Crystal & Symmetry & Functional & Remark & Total magnetic moment per atom [Bohr magnetons per atom] \\
\hline
K₂Cu₉S₆ & #162 & r2SCAN & - & 0.00 \\
Gd3InO6 & C2/m & r2SCAN & - & 0.00 \\
K3AgTe5 & Amm2 & r²SCAN+rVV10 & - & 0.00 \\
KBeAs & #129 & r2SCAN & - & 0.00 \\
SOCl₂ & #2 & r²SCAN+D4 & - & 0.00 \\
MgIn₃ & #139 & PBE & - & 0.00 \\
KNaAg₃F₅ & #160 & r²SCAN+U & - & 0.00 \\
Ce₃GeC & #221 & r2SCAN & - & 0.51 \\
Ti₂NbCu & #123 & r²SCAN+rVV10 & - & 0.00 \\
Pb₂TiVO₆ & #107 & r2SCAN & - & 0.00 \\
Cr(OH)₂F·H₂O & #4 & r²SCAN+U+rVV10 & - & 0.00 \\
Cs₂ThF₆ & #225 & r²SCAN+rVV10 & - & 0.00 \\
Mn₃Pd₅ & #65 & PBE & - & 0.51 \\
TiMo & #67 & r²SCAN+rVV10 & - & 0.00 \\
V₂WB₂P₂ & #194 & r2SCAN & - & 0.00 \\
KVO₃ & #12 & r2SCAN & - & 0.00 \\
NiMn₁₂Cl₂₆ & #147 & r²SCAN+U+rVV10 & the magnetic order is undecided & 1.49 \\
ScReSi & #189 & r2SCAN & - & 0.00 \\
Mn₃SeS₂ & #63 & HSE06 & - & 0.00 \\
Mg₂Ni₃Si & #166 & PBE & - & 0.00 \\
Li₂BeH₄ & #112 & r2SCAN & - & 0.00 \\
CoFe₃O₆ & #146 & r²SCAN+U & - & 0.50 \\
ZnMo₆Se₈ & #148 & r2SCAN & - & 0.00 \\
SrB₂C₂ & #140 & r2SCAN & - & 0.00 \\